Within HSE06 hybrid DFT, a Be-for-Ga substitution neighboring a Mg-for-Ga substitution (Be_{Ga}–Mg_{Ga}) in wurtzite GaN (charge -1, spin 1/2, about C1 symmetry, nucleus: Be with 4 N at 1.79 to 1.83 Å, part of the defect, 1.83 Å from the atom with the most spin) is found to have a principal ⁹Be hyperfine value (smallest in size) of 2.59 MHz, a principal ⁹Be hyperfine value (middle in size) of 5.19 MHz and a principal ⁹Be hyperfine value (largest in size) of 5.94 MHz.